Computed values

Task: estimate the MACE-MPA-0 (machine-learned potential) result for HfZnIn (P63/mmc).
Answer: formation energy from the elements -0.1 eV/atom

Q: What does HSE06 give for CoGaGe (F-43m)?
A: The formation energy from the elements is 0.0 eV/atom.